Calculated properties

According to r²SCAN ΔSCF on r²SCAN+rVV10 geometries, a Si atom (in Cl3Si; bonded to 3 Cl, and to O of the surface) of reacted SiCl4 (split into Cl3Si (on Cu and O) and Cl (on Cu)) on bare Cu2O(111) surface (areal coverage of 0.81 per square nanometer) (remark: not checked against measurements; another termination may be more stable; the surface is metastable, as it has a lower form; includes a rearrangement of the slab; other products may be lower) has an initial-state part of BE(Si 2p3/2) − BE(2p3/2 of Si bonded to 4 Cl in SiCl4 gas) of 0.24 eV.

According to r²SCAN ΔSCF on r²SCAN+rVV10 geometries, a Si atom (bonded to 4 Cl) of intact adsorbed SiCl4 on bare β-Si3N4 (10-10) surface (areal coverage of 0.76 per square nanometer) (remark: not checked against measurements; at best metastable, as a reacted form is lower) has an initial-state part of BE(Si 2p3/2) − BE(2p3/2 of Si bonded to 4 Cl in SiCl4 gas) of 1.21 eV.